Simulation summary

formula  space group  case  method  remark  result
impurity atom of zinc in the GaN lattice  -  -  VASP (HSE06 on PBE+U geometries)  -  Eb (hole capture) 0.101 eV
CaThAsI₃  P2₁/m  (101) facet  r²SCAN+rVV10  -  γ_surf 0.24 J/m^2
Ca₂AsCl  I4₁/amd  -  r²SCAN+rVV10  -  formation energy -1.98 eV/atom
Si: silicon with 1 P added and 3 Si removed, in charge state −1, structure f94a6b  -  -  Ours   (PBEsol)  -  energy relative to the starting structure -0.15 eV
WOSe₂  Cmme  (110) facet  r²SCAN+rVV10  perhaps lowered by a distortion  γ_surf 0.28 J/m^2
Nb Σ3(112) with two C  -  -  DFT-PBE  -  E_seg -0.501 eV per solute; grain-boundary embrittlement energy E_emb -0.281 eV per solute; segregation energy of the least strongly bound solute atom -0.643 eV
ordered Ba₀.₅Ca₀.₅O  R3̄m  -  DFT-r2SCAN  -  computed direct gap Eg^dir 3.01 eV
ZrTa3C4  Pm-3m  -  DFT-r2SCAN  -  atomic volume 11.5 A^3/atom
elpasolite Cs₂LiLuCl₆  -  -  r²SCAN+rVV10  -  magnetic moment 0.00 Bohr magnetons per atom
Pd₂TiAl  P6₃/mmc  (0001) facet  DFT-r2SCAN  -  γ_surf 1.65 J/m^2
AlOCl  Pmmn  -  DFT-HSE06  -  computed energy gap 7.26 eV
Na₂PbF₆  P3̄1m  -  r²SCAN+rVV10  -  D_calc 4.86 g/cm^3; energy above the lowest-energy combination of other phases -36 meV per atom; cohesive energy 3.79 eV/atom